Calculated properties

According to DFT (PBEsol), the band of the antisymmetric Si-C stretch of CH3 bonded to Si (mixed with the rock of CH3 bonded to Si; 2 modes per cell) at the reacting site after the step O-H* + SiMe3(NMe2) → O-SiMe3* + HNMe2 on amorphous InGaZnO4 with 6.9 OH/nm² (supercell cross-section 1.2 nm²) (remark: one small patch, and a learned potential made the glass; the product may have lower forms) has a mean length of the stretching bonds of 1.874 Å.
According to DFT (PBEsol), the band of the Si-O stretch of OH bonded to Si (mixed with the motion of the slab's own bonds; the higher in wavenumber of 2 such; 2 modes per cell) at the reacting site after the step O-Hf(C5H5)(OH)2* + H2O → O-Hf(OH)3* + CpH (earlier: HfCp(NMe2)3 binds at O-H and loses NMe2 as HNMe2, then H2O replaces the grafted group's NMe2 with OH, releasing HNMe2 (twice)) on Q³ α-cristobalite SiO2(101) surface (4.9 SiOH nm⁻²) (supercell cross-section 1.6 nm²) (remark: the product may have lower forms) has a mean length of the stretching bonds of 1.627 Å.
At the DFT (PBEsol) level, the band of the antisymmetric N-H stretch of weakly hydrogen-bonded NH2 bonded to Si (2 modes per cell) at the reacting site after the step N-H* + HfBr4 → N-HfBr3* + HBr on β-Si3N4(0001) (NH2: 6.0 nm⁻², NH: 6.0 nm⁻²) (supercell cross-section 1.5 nm²) (remark: the product may have lower forms) shows a mean length of the stretching bonds of 1.023 Å.
According to r²SCAN+rVV10, the band of the antisymmetric C-H stretch of CH3 bonded to Al (2 modes per cell) at the reacting site after the step O-H* + AlMe3 → O-AlMe2* + CH4 on hydroxylated monoclinic HfO2(-111), with 2.3 terminal OH and 2.3 bridging OH per nm² (1.3 nm² cell) (remark: the product may have lower forms) has a mean length of the stretching bonds of 1.096 Å and a Cartesian force constant between the bond's two atoms (along the bond) of 29.5 eV/Å².
According to r²SCAN+rVV10, the band of the symmetric Si-H stretch of SiH2 bonded to two Ge (one mode per cell) at the reacting site before the step SiH2* → Si* + H2(g) (bridging the two atoms of one dimer (Ge and Ge)) on Si(001)-2×1 with the top layer replaced by Ge, H-covered elsewhere (supercell cross-section 2.4 nm²) has a mean length of the stretching bonds of 1.483 Å and a Cartesian force constant between the bond's two atoms (along the bond) of 17.1 eV/Å².